Calculated properties

Within HSE, the neutral Ca self-interstitial in Ca3 In12 Y1 (P4/mmm) (relative to the pure elements, supercell of 32 atoms) (remark: doubtful: it includes the strain energy of another functional's geometry) is found to have a formation energy of 1.51 eV.

A neutral Si vacancy in Ta2RuCoSi2 (R-3m) (24-atom cell, from the pure elements) was studied in GGA-PBEsol, where its formation energy equals 2.01 eV.

Within SevenNet-0 (machine-learned potential), neutral antisite Cu on the In sublattice (site 1 of 2) in Au12 Cu1 In3 (P4/mmm) (relative to the pure elements, supercell of 32 atoms) is found to have a formation energy of 0.55 eV.

Neutral antisite Si on the Sn sublattice (site 5 of 5) in Ge3 Si4 Sn5 (Pm) (relative to the pure elements, supercell of 24 atoms) was studied in r²SCAN, where its formation energy equals 0.00 eV.